HSE06 on r²SCAN geometries run on amorphous InGaZnO_x (In/Ga/Zn molar ratio 4/1/1), O atom (bonded to 3 In and 1 Zn; 3.46 Å from the defect) at an O vacancy with one H 3.6 Å away (charge -1; as H on metal; the missing O was bonded to 2 In, 1 Ga and 1 Zn; the metals nearest to the vacant site are Zn at 1.8 Å, In at 1.8 Å, Zn at 2.5 Å, In at 2.7 Å and In at 3.5 Å) (remark: such values missed their lab check; a learned potential made the glass; it may ionize in a larger cell; metals trap two of the electrons, and in HSE06 such forms are almost never as stable as charge +1) finished: quadrupole coupling C_Q of ¹⁷O = 2.71 MHz
HSE06 on r²SCAN geometries run on amorphous In-Ga-Zn oxide (In:Ga:Zn = 3:1:1), O atom (bonded to 2 In and 1 Ga at 1.83 to 2.08 Å), defect-free, quenched sample 5 (remark: such values missed their lab check; a learned potential made the glass) finished: quadrupole coupling C_Q of ¹⁷O = 5.64 MHz
LAK on r²SCAN geometries run on amorphous gallium-zinc oxide (1:5 Ga:Zn), O atom (bonded to 2 Ga and 1 Zn; to 2 Ga and 2 Zn without the defect; 3.85 Å from the defect) at interstitial H (charge -1; as a hydroxyl; nearest metals Zn at 2.3 Å, Zn at 2.5 Å, Zn at 2.8 Å, Zn at 3.0 Å and Zn at 3.4 Å) (remark: such values missed their lab check; a learned potential made the glass; metals trap two of the electrons, and in HSE06 such forms are almost never as stable as charge +1; includes a lasting rearrangement of the glass) finished: quadrupole coupling C_Q of ¹⁷O = 4.11 MHz
DFT (r2SCAN) run on amorphous gallium-zinc oxide (2:1 Ga:Zn), O atom (bonded to 2 Ga and 2 Zn at 1.88 to 2.13 Å) (the higher in coupling of 2 such), no defects, quench #3 (remark: such values missed their lab check; a learned potential made the glass) finished: quadrupole coupling C_Q of ¹⁷O = 2.91 MHz, field-gradient asymmetry η = 0.57
DFT (r2SCAN) run on amorphous indium-zinc oxide (5:1 In:Zn), O atom (bonded to 4 In at 2.14 to 2.21 Å), no defects, quench #5 (remark: such values missed their lab check; a learned potential made the glass) finished: quadrupole coupling C_Q of ¹⁷O = 2.67 MHz, field-gradient asymmetry η = 0.81
LAK on r²SCAN geometries run on amorphous In-Ga-Zn oxide (In:Ga:Zn = 2:3:1), O atom (bonded to 1 In and 3 Ga; 3.85 Å from the defect) at interstitial H (charge -1; as a hydroxyl; nearest metals Zn at 2.3 Å, Ga at 2.5 Å, In at 2.7 Å, In at 3.0 Å and Ga at 3.1 Å) (remark: such values missed their lab check; a learned potential made the glass; it may ionize in a larger cell; metals trap two of the electrons, and in HSE06 such forms are almost never as stable as charge +1; includes a lasting rearrangement of the glass) finished: quadrupole coupling C_Q of ¹⁷O = 3.81 MHz
DFT (r2SCAN) run on amorphous InGaZnO_x (In/Ga/Zn molar ratio 1/3/2), O atom (bonded to 1 In, 1 Ga and 2 Zn; 3.63 Å from the defect) at an O vacancy holding one H (charge +1; as H on metal; the missing O was bonded to 2 Ga and 2 Zn; nearest metals Zn at 1.7 Å, Ga at 1.9 Å, Ga at 2.3 Å, Zn at 2.4 Å and Ga at 3.4 Å) (remark: such values missed their lab check; a learned potential made the glass) finished: quadrupole coupling C_Q of ¹⁷O = 3.63 MHz, field-gradient asymmetry η = 0.55
HSE06 on r²SCAN geometries run on amorphous indium-gallium oxide (1:1 In:Ga), O atom (bonded to 2 In and 1 Ga; 2.24 Å from the defect) at an O vacancy (charge +2; the missing O was bonded to 1 In and 2 Ga; nearest metals In at 2.2 Å, Ga at 2.4 Å, Ga at 2.8 Å, In at 2.9 Å and In at 3.4 Å) (remark: such values missed their lab check; a learned potential made the glass; includes a lasting rearrangement of the glass) finished: quadrupole coupling C_Q of ¹⁷O = 4.53 MHz